crystal & space group & method & remark & ΔE$_f$ [eV atom⁻¹] \\
\hline
CsNaZrF$_6$ & P312 & r²SCAN & - & -3.64 \\
TiReSi & P-62m & BEEF-vdW & - & -0.72 \\
Tl$_2$PBi & I-42d & HSE & doubtful: it includes the strain energy of another functional's geometry & 0.19 \\
Ca3In3S3I2Cl & Cm & r2SCAN+rVV10 & - & -1.61 \\
LuScTe & P4/nmm & GGA-PBEsol & - & -0.83 \\
Ca$_2$CdSeO$_6$ & R-3 & r2SCAN+D3(BJ)-ATM & - & -1.96 \\
Sr$_4$B$_2$O$_6$BrCl & P3m1 & HSE & doubtful: it includes the strain energy of another functional's geometry & -2.87 \\
TiGe & Cmcm & r2SCAN+SOC & doubtful: it includes the strain energy of another functional's geometry & -0.62 \\
Ba$_2$Al$_6$BiSb & Amm2 & HSE & - & -0.28 \\
TiReSeTe3 & P3m1 & r²SCAN & doubtful: it includes the strain energy of another functional's geometry & -0.34 \\
Sc$_2$Zr$_2$Cd & I4/mmm & rev-vdW-DF2 & - & -0.14 \\
ScZr4NbSi4 & P4/m & GGA-PBEsol & - & -0.92 \\
BaCaOS & P6$_3$mc & SevenNet-l3i5 (machine-learned potential) & - & -2.33 \\
P$_2$Se & P2$_1$/m & PET-OMat-S+D3(BJ) (machine-learned potential) & - & -0.02 \\
Sc$_4$AsS$_4$ & I4/m & r²SCAN & - & -2.04 \\
TaAu$_4$ & I4/m & PET-OMat-S (machine-learned potential) & - & -0.01 \\
Ti$_3$Se$_5$Te & P3m1 & PET-MAD-S 1.6 (machine-learned potential) & doubtful: it includes the strain energy of another functional's geometry & -1.23 \\
CaZnPH & R-3m & RPA@r2SCAN & - & -0.78 \\
Al3BAs3Sb & P3m1 & AM05 & - & 0.02 \\
InGa$_3$P$_3$Bi & R3m & r2SCAN+SOC & - & -0.26 \\
CuPdAg$_4$ & C2/m & r2SCAN+SOC & - & 0.01 \\
Mg$_4$ZnO$_5$ & I4/m & GGA-PBEsol & - & -2.49 \\
RhCuAl$_2$ & Fm-3m & WC & - & -0.63 \\
Pb2GeSn & R-3m & TM & - & 0.31 \\